First-principles data

Within r2SCAN, V12AuAl3 (space group Pmmm) is found to have a V/N of 14.1 Å3/atom.